Co-Ni-Pt compound CoNiPt6 (Fm-3m) by r2SCAN meta-GGA => net magnetic moment μ 0.6 μ_B/atom